clean β-Mo2N(001) surface, etch step HF(g) → F (on 1 Mo) + H (on 1 N) (HF splitting its H-F bond, starting over Mo and N), in-plane supercell area: 1.44 nm2 | r2SCAN+rVV10 (remark: its electronic state is in doubt; r2SCAN+rVV10's magnetism here may be an artefact; the surface is metastable, as it has a lower form) | F-H distance at the transition state (a bond that the reaction breaks): 1.12 Å | lower bound on the transition state's imaginary frequency: 729 cm-1
bare GaP(110), etch step HF(g) → F (on 1 Ga) + H (on 1 P) (HF splitting its H-F bond, starting over Ga and P), 1.25 nm² cell | r2SCAN+rVV10 | F-H distance at the transition state (a bond that the reaction breaks): 1.25 Å | lower bound on the transition state's imaginary frequency: 846 cm-1